Calculated properties

methylated amorphous SiO2 with 2.8 Si-CH3/nm² and 1.4 OH/nm² (model of SiOCH), reaction O-H* + Ru(EtCp)2 → O-Ru(EtCp)* + EtCpH (Ru(EtCp)2 = bis(ethylcyclopentadienyl)ruthenium) at a full inhibitor layer of octylphosphonic acid (bound by OctPO3H2 + OH* → PC8H18O3* + H2O; 0.7 per nm²), 1.45 nm² cell, gas at 10 Pa
functional: transition-state theory on HSE06-D3(BJ)//r2SCAN+rVV10
remark: not checked against measurements; one patch of a glass that a learned potential made; the slab may have a lower form; with estimated vibrations
log10 of the surface reaction rate constant relative to the adsorbed state, k in s⁻¹, T = 250 °C: -11.7

amorphous Si3N4 with 4.3 NH2 and 4.3 NH per nm², reaction N-H* + HfCp2Me2 → N-Hf(C5H5)Me2* + CpH (HfCp2Me2 = bis(cyclopentadienyl)dimethylhafnium), 1.16 nm² cell, gas at 10 Pa
functional: transition-state theory on ωB97M-V//r2SCAN+rVV10
remark: r2SCAN+rVV10 missed its lab check on sticking probabilities; an approximate top, which may be no true saddle; its edge-sharing tetrahedra may be unusually reactive; one patch of a glass that a learned potential made; the slab has a lower form; with estimated vibrations
log10 of the surface reaction rate constant relative to the adsorbed state, k in s⁻¹, T = 250 °C: -8.3